Simulation summary

vdW-DF-cx run on MoSe8TiW2 (space group Pmm2), neutral native Se interstitial (Se_i), 24-atom supercell, referenced to the pure elements (remark: doubtful: it includes the strain energy of another functional's geometry) finished: E_f = 2.94 eV
SevenNet-0 (machine-learned potential) run on AgNiPd6 (space group P4/mmm), neutral Pd-site vacancy (VPd) (next to 4 Ag and 8 Pd), 32-atom supercell, referenced to the pure elements finished: E_f = 0.78 eV
HSE06 run on Rh3PtTe8 (space group C2/m), neutral Rh vacancy (site 1 of 2), 36-atom cell, from the pure elements (remark: doubtful: it includes the strain energy of another functional's geometry) finished: E_f = 2.43 eV
PET-MAD-S 1.6 (machine-learned potential) run on NiRhScZn (space group F-43m), neutral Zn on the Sc site (ZnSc), 32-atom supercell, referenced to the pure elements finished: E_f = 1.04 eV
LDA run on Ca3LaTe8Y3 (space group R-3m), neutral Ca-site vacancy (VCa), 30-atom supercell, referenced to the pure elements finished: E_f = 2.22 eV
PBEsol run on BaNb2O6 (space group C2/m), neutral Cu at an interstitial site (Cu_i), 27-atom supercell, referenced to the pure elements (remark: doubtful) finished: E_f = 2.45 eV
r2SCAN+rVV10 run on Al4B3GaP8 (space group Cm), neutral P-site vacancy (VP) (site 5 of 6), 32-atom supercell, referenced to the pure elements finished: E_f = 2.44 eV
HSE06 run on ZrTaV2Ge2 (space group P4mm), neutral Ta-on-V antisite, 24-atom cell, from the pure elements (remark: doubtful: it includes the strain energy of another functional's geometry) finished: E_f = 0.34 eV
PBEsol run on AlIn2Sb3 (space group Pmmn), neutral F at an interstitial site (F_i), 24-atom supercell, referenced to the pure elements finished: E_f = -3.11 eV
PBEsol run on Co6MoNi3Ti2 (space group R3m), neutral Mo on the Co site (MoCo) (next to 6 Co, 1 Mo, 2 Ni and 3 Ti), 36-atom supercell, referenced to the pure elements finished: E_f = 1.53 eV
rVV10 run on NbTe5 (space group Cmcm), neutral Te on the Nb site (TeNb), 36-atom supercell, Nb-rich conditions finished: E_f = 2.81 eV
PBEsol run on CHfMgTi2 (space group P4/mmm), neutral Ti-site vacancy (VTi), 30-atom supercell, referenced to the pure elements finished: E_f = 3.70 eV
MS-PBEl run on AsTeY (space group P4/nmm), neutral As on the Te site (AsTe), 48-atom supercell, referenced to the pure elements (remark: doubtful: it includes the strain energy of another functional's geometry) finished: E_f = 1.21 eV
LDA run on AsIn6N5 (space group P31m), neutral As on the In site (AsIn) (site 1 of 3), 36-atom supercell, referenced to the pure elements (remark: doubtful: it includes the strain energy of another functional's geometry) finished: E_f = 2.29 eV
PBEsol run on SrAuAs (space group P-6m2), neutral As interstitial, 36-atom cell, from the pure elements finished: E_f = 1.35 eV
PET-OMat-S (machine-learned potential) run on AsSb3Sc4 (space group Cmmm), neutral Sb on the As site (SbAs), 32-atom supercell, referenced to the pure elements finished: E_f = 0.74 eV